Task: estimate the HISS result for an In vacancy with added 2 H near the interface of amorphous HfO2 on amorphous In3GaZn2O8 (3.2 Å into the amorphous In3GaZn2O8 from interface 1) (remark: one site in one model; includes a wider rearrangement of the stack; the passivant doesn't stay bonded at the defect; not checked against measurements).
Answer: energy change on passivation, atoms exchanged with H2 molecules, Fermi level at midgap of amorphous In3GaZn2O8 (negative if exothermic) -4.62 eV

Task: estimate the HISS result for tungsten on the gallium site with added hydrogen near the interface of a-Al2O3 on a-InGaZnO4 (z = 6.7 Å into amorphous InGaZnO4, with z = 0 at interface 1) (remark: one site in one model; includes a wider rearrangement of the stack; not checked against measurements).
Answer: energy change on passivation, atoms exchanged with H2 molecules, Fermi level at midgap of amorphous InGaZnO4 (negative if exothermic) -1.87 eV